Computed values

When P63/mmc Ti(0001) on Fd-3m Si(111) is calculated with r2SCAN+rVV10, the closest atomic contact across the interface is 2.51 Å and the interface dipole is 0.180 eV.
We ran r2SCAN+rVV10 on Pm-3m FeRh(100) on 6H SiC(10-10) and found that its closest atomic contact across the interface is 1.96 Å and its interface dipole is -0.965 eV.
When Cmcm HfGe2(010) on R-3c LaAlO3(01-12) is calculated with r2SCAN+rVV10, the closest atomic contact across the interface is 1.98 Å.
When P63/mmc Er(10-10) on R-3m CdCl2(0001), fit 2 is calculated with r2SCAN+rVV10, the closest atomic contact across the interface is 2.60 Å and the interface dipole is -1.01 eV.
When Im-3m W(110) on R-3c Al2O3(0001), fit 3 is calculated with r2SCAN+rVV10, the closest atomic contact across the interface is 2.48 Å and the interface dipole is 0.882 eV.
We ran r2SCAN+rVV10 on P6/mmm NbAu2(10-11) on Fm-3m K2Te(110) and found that its closest atomic contact across the interface is 2.77 Å and its interface dipole is 2.21 eV.
We ran r2SCAN+rVV10 on P63/mmc Ru(0001) on R-3c Al2O3(0001), fit 3 and found that its closest atomic contact across the interface is 2.43 Å and its interface dipole is 0.499 eV.
We ran r2SCAN+rVV10 on Pmmn Cu3Sn(100) on R-3c LaAlO3(0001) and found that its closest atomic contact across the interface is 2.29 Å and its interface dipole is 1.63 eV.